Calculations on the breaking of the Hf-O bond in a cluster model of HfO2, Hf(OH)2F-OHf(OH)3, by aqueous H2O2 along a pathway that preserves the latter's O-O bond (1 M etchant, 3 more waters treated explicitly, bond from the metal to the incoming group forms first) with LC-ωPBE-D3(BJ)/SMD//B3LYP-D4 (remark: this method missed its lab check; the metal has fewer neighbors than in many solids, so may react far more easily than its film; the metal may hold too few waters; ωB97M-V's barriers on metals are below measured ones; forms with a further bridge, which can be much lower, were left out) yield a Δ‡G at 25 °C (greatest increase from the reactants or any preceding local minimum) of 65.3 kJ mol⁻¹ and a log10(k_Eyring/s⁻¹) per bond at 25 °C with 1 mol/L etchant of 1.4.
Calculations on Mg hopping between interstitial positions in TaTiN2 in No. 141 (ordered alloy) with DFT (r2SCAN) yield a Bader charge on Mg in the most stable configuration of 1.73 e, a magnetic moment of Mg in the lowest-energy state of 0 μ_B, a ΔV_rel (ground state) of 22.3 Å^3 and a shortest Mg-N distance in the lowest-energy state of 2.13 angstrom.